[HSE06 on r2SCAN+rVV10 geometries] Al dopant on the Zr site at the 180° (100) domain wall in orthorhombic Pca2_1 ZrO2, tetragonal mode preserved across the wall, polar layers in registry, charge state -1, defect at (0, 0, 0) in the nonpolar parent cell, one defect per 51 Å² of wall, wall motion with O remaining inside its cation tetrahedron (remark: not checked against measurements; the fixed cell favours places midway through a step; depends on the cell's width; uncorrected for its images' field, which can attract the wall): overall energy barrier for the domain wall to pass the defect, easier direction = 0.306 eV, overall energy barrier for the domain wall to pass the defect, harder direction = 0.313 eV